Computed values

- AlW₄Mo₅ [No. 123]: HSE06 theoretical energy band gap 0.00 eV
- TiNbCo₄Ag₂ [No. 115]: PBEsol theoretical energy band gap 0.00 eV
- Zr₈Ru₃Pd [No. 123], on the lattice of Ti8Ru3Pd: BLYP theoretical energy band gap 0.00 eV
- MgTaAu₆ [No. 123], +2.4% biaxial strain in the (100) plane: r²SCAN theoretical energy band gap 0.00 eV
- C6H8N2 [P21/c], at 6 GPa: TASK theoretical energy band gap 2.64 eV
- Co₅Ge₃ [No. 65], -1.2% biaxial strain in the (010) plane: PBEsol+DMFT theoretical energy band gap 0.00 eV
- La₂GeBr₂ [No. 166], on the lattice of La2SnBr2: DD-r2SCANH theoretical energy band gap 1.35 eV
- Ag₂CdSiS₂Se₂ [No. 5], +1.6% biaxial strain in the (001) plane, other dimensions held: mBJ theoretical energy band gap 1.70 eV
- Pd₂Pb [No. 194]: HSE03 theoretical energy band gap 0.00 eV
- Ti₂CrIr₂CuGa₂ [No. 115]: v2-sregTM theoretical energy band gap 0.00 eV
- Co₄PdCu [No. 174]: HSE06 theoretical energy band gap 0.00 eV
- ordered Mg₀.₅Hg₀.₅Te [No. 43]: HSE06 theoretical energy band gap 1.58 eV